Calculated properties

DFT-PBEsol predicts that InGa$_{2}$N$_{3}$ (indium gallium nitride) (space group Cm) (-1% biaxial strain in the (001) plane) has a lattice constant a of 12.06 Å, a cell length b of 3.257 Å, a length of lattice vector c of 7.925 Å, a density ρ of 6.552 g cm⁻³, a mean nearest-neighbour distance of 1.966 Å and a shortest In nearest-neighbour distance of 2.081 Å.